DFT results

Formula & Case & Functional & Remark & Mean energy of the minority-spin Ge s level in the conduction band (above the valence band edge) [eV] & Bottom of the minority-spin Ge s level in the conduction band (above the valence band edge) [eV] & Top of the minority-spin Ge s level in the conduction band (above the valence band edge) [eV] & Filling of the minority-spin Ge s level in the conduction band [%] & Share on Ge of the minority-spin Ge s level in the conduction band [%] \\
\hline
AlAs (space group F-43m) doped with Ge to 1.4×10²¹ cm⁻³ (6.25% substitution of Al) & periodic dopants in charge state q = 0, undoped lattice parameters from r2SCAN, w/o SOC & r²SCAN & not checked against measurements; its carriers are neither clearly free nor bound & 1.90 & 1.63 & 2.03 & 13 & 29 \\